formula; case; functional; remark; result
H in bcc Mo at the Σ = 3 symmetric tilt boundary, GB plane (112), rotation axis [1-10]; one impurity atom per 0.73 nm²; GGA-PBEsol; only its sign in r2SCAN was checked against measurements; Rice-Wang change in the work of separation per solute atom (negative if embrittling) (solute at its most stable site on either fracture surface) -0.76 eV
Cl at the coincidence interface of Cu(111) with Ti-terminated TiN(111); one solute atom per 0.66 nm², matched at 4:3 surface cells, rotated by 30°, TiN strained by -2.4% and -2.4%; RPBE; "the same calculation in r2SCAN missed its lab check; an idealized interface, with no sites tried inside the TiN; the conductor would break within itself first"; Rice-Wang change in the work of separation per solute atom (negative if embrittling) (solute on the Cu fracture surface) -2.42 eV
O at the Σ11 (113)[1-10] symmetric tilt grain boundary of fcc Al; one impurity atom per 0.93 nm²; r²SCAN; only its sign was checked against measurements; "Rice-Wang change in the work of separation per solute atom (negative if embrittling) (solute left where the cleavage finds it) -0.44 eV; change in the work of separation per area (solute left where the cleavage finds it) -0.08 J/m²"
Al-site Mo at the [1-10] symmetric tilt Σ3 (112) grain boundary in CsCl-type RuAl; one impurity atom per 0.87 nm²; RPBE; not checked against measurements; Rice-Wang change in the work of separation per solute atom (negative if embrittling) (solute at its most stable site on either fracture surface) 0.41 eV
Zn impurity in the Σ17 (410)/[001] symmetrical tilt grain boundary of fcc Cu; one impurity atom per 0.79 nm²; r²SCAN; only its sign was checked against measurements; "Rice-Wang change in the work of separation per solute atom (negative if embrittling) (solute at its most stable site on either fracture surface) -0.14 eV; change in the work of separation per area (solute at its most stable site on either fracture surface) -0.03 J/m²"
interstitial B at the coincidence interface of RuAl(110) with Ti-terminated TiN(111); one impurity atom per 1.64 nm², near-coincidence match of 13:21 surface cells, in-plane rotation 11.3°, misfit accommodated by straining TiN 1.7% and -1.2%; RPBE; "the same calculation in r2SCAN missed its lab check; an idealized interface, with no sites tried inside the TiN; the conductor would break within itself first"; Rice-Wang change in the work of separation per solute atom (negative if embrittling) (solute on the TiN fracture surface) 0.87 eV
N at the fcc Rh Σ9 (114)[1-10] symmetric tilt GB; one impurity atom per 1.23 nm²; GGA-PBEsol; "only its sign in r2SCAN was checked against measurements; the fracture surfaces are metastable"; Rice-Wang change in the work of separation per solute atom (negative if embrittling) (solute at its most stable site on either fracture surface) -1.42 eV
Sn on Al sites at the (211) twin boundary in θ-CuAl2; one impurity atom per 0.74 nm²; GGA-PBEsol; not checked against measurements; Rice-Wang change in the work of separation per solute atom (negative if embrittling) (solute left where the cleavage finds it) -0.30 eV
Al3Sc (L12, Cu3Au structure type), Σ5 (210)[001] symmetric tilt GB, S on Sc site; one impurity atom per 1.12 nm²; r²SCAN; "not checked against measurements; a lower, rearranged form isn't counted"; "Rice-Wang change in the work of separation per solute atom (negative if embrittling) (solute at its most stable site on either fracture surface) -1.34 eV; change in the work of separation per area (solute at its most stable site on either fracture surface) -0.19 J/m²; free-surface segregation energy from a substitutional site in bulk Al3Sc (negative if bound) (solute at its most stable site on either fracture surface) -2.65 eV"
interstitial H segregated to the CoAl(110)/3C-SiC(111) interface with Si termination of the SiC; one impurity atom per 0.90 nm², near-coincidence match of 8:11 surface cells, in-plane rotation 12.4°, misfit accommodated by straining SiC 3.1% and -3.3%; GGA-PBEsol; "the same calculation in r2SCAN missed its lab check; an idealized interface, with no sites tried inside the SiC; the host has moments that may be an artifact; the interface was relaxed in a higher electronic state"; Rice-Wang change in the work of separation per solute atom (negative if embrittling) (solute on the CoAl fracture surface) -0.71 eV
Ru substituting for Si at the (110) twin boundary in MnP-type NiSi; one solute atom per 0.68 nm²; RPBE; "not checked against measurements; a lower, rearranged form isn't counted; the fracture surfaces are metastable"; Rice-Wang change in the work of separation per solute atom (negative if embrittling) (solute at its most stable site on either fracture surface) -0.73 eV
N at the coincidence interface of Rh(111) with bcc Ta(110); one solute atom per 0.75 nm², matched at 6:5 surface cells, rotated by 19.5°, Ta strained by -0.4% and -2.4%; GGA-PBEsol; "the same calculation in r2SCAN missed its lab check; an idealized interface, with no sites tried inside the Ta; the conductor would break within itself first"; Rice-Wang change in the work of separation per solute atom (negative if embrittling) (solute on the Ta fracture surface) -1.17 eV